Simulation summary

| crystal | symmetry | system | functional | remark | result |
|---|---|---|---|---|---|
| GeBr3⁻ formation by electron attachment to gas-phase GeClBr3 with loss of a neutral chlorine atom | - | - | PBE0-D3(BJ)//ωB97X-D3(BJ) | not checked against measurements | E_th (thermochemical, 0 K) -0.16 eV |
| HfO2 in the tetragonal P42/nmc structure with Ca replacing 6.25% of the cations, charge-balanced by vacancies on 3.12% of the O sites | - | fully relaxed, single Hf30Ca2O62 SQS | r2SCAN+rVV10 | the tetragonal cell is distorted, and is tetragonal only on average | effective coordination number of calcium 6.6; mean bond distance of Ca to its bonded neighbours 2.361 Å; effective coordination number of hafnium 6.7; mean bond distance of Hf to its bonded neighbours 2.132 Å; effective coordination number of oxygen 3.4; mean bond distance of O to its bonded neighbours 2.140 Å |
| dissociation of adsorbed SiF3CH3 into SiF2CH3* and F* on Si-terminated NiSi2(111) | - | - | harmonic transition-state theory on rev-vdW-DF2 | this method missed its lab check on barriers | log10 k_fwd (s⁻¹) at 200 °C -0.3; log10 k_fwd (s⁻¹) at 300 °C 1.9; log10 k_fwd (s⁻¹) at 400 °C 3.4; lg(k_rev/s⁻¹) at 300 °C, site-normalised, unit coverages -1.3; log10 of the probability of reaction per surface impingement from the gas at 300 °C -11.5 |
| WSi2 (tungsten silicide) | I4/mmm | chemical (antisite) disorder, long-range order parameter S = 0.50, with 1 fully ordered and 0 fully disordered | PBEsol | the lattice partly rebuilt itself on relaxing; a cell changed shape, which a film might not allow | density 9.35 g cm⁻³; ΔV/V_0 vs. the defect-free crystal with equal site count (uncertainty ≥ 0.5 percentage points) 6.5 % |
| Au(111) with 0.9 F/nm² on the terrace | - | etch step *Au + *F → AuF(g) (the Au is an adatom, and takes F from the terrace), 1.16 nm² surface cell | RPBE//r2SCAN+rVV10 | not checked against measurements | energy change of reaction through to fully separated products 1.16 eV; ΔE_rxn before desorption of the products -0.17 eV; ΔE_des of the gaseous product 1.33 eV; ΔE_r to the lowest-energy adsorbed product found -0.66 eV; desorption energy of the gaseous product relative to its most stable adsorbed state found 1.82 eV |
| La2O3 (lanthanum(III) oxide) | P-3m1 | A-type structure, in shear on (11-20) along [0001], other stresses relaxed | r²SCAN | the indices depend on the axes' setting, which may be turned 180° about c from the usual one | change in volume when sheared to 21% strain 5.9 %; change in volume when sheared to 24.5% strain 7.2 %; change in volume when sheared to 28% strain 8.2 %; change in volume when sheared to 31.5% strain 9.0 %; change in volume when sheared to 35% strain 9.4 %; change in volume when sheared to 36.8% strain 9.3 % |
| LaRu2Si2 | I4/mmm | after r2SCAN structural relaxation | PBEsol + Boltzmann transport with a constant mean free path | not checked against measurements | relative resistivity change in a transverse magnetic field (orbital effect, averaged over three axes, B times mean free path of 100 T nm) 0.59 %; relative resistivity change in a transverse magnetic field (orbital effect, averaged over three axes, B times mean free path of 1000 T nm) 20 %; orbital Δρ_∥/ρ_0 averaged over three axes at Bℓ = 100 T·nm 0.24 %; orbital Δρ_∥/ρ_0 averaged over three axes at Bℓ = 1000 T·nm 4.3 % |
| gaseous AlMe2(SiMe3) | - | name: dimethyl(trimethylsilyl)aluminium | binary-encounter-Bethe (BEB) theory on Hartree-Fock orbitals with an ωB97M-V threshold | not checked against measurements | rate coefficient for ionization by electron impact (Maxwell–Boltzmann distribution, k_BT_e = 2 eV) 7.3e-16 m³/s; rate coefficient for ionization by electron impact (Maxwell–Boltzmann distribution, k_BT_e = 3 eV) 5.1e-15 m³/s; rate coefficient for ionization by electron impact (Maxwell–Boltzmann distribution, k_BT_e = 5 eV) 3.1e-14 m³/s; rate coefficient for ionization by electron impact (Maxwell–Boltzmann distribution, k_BT_e = 10 eV) 1.6e-13 m³/s |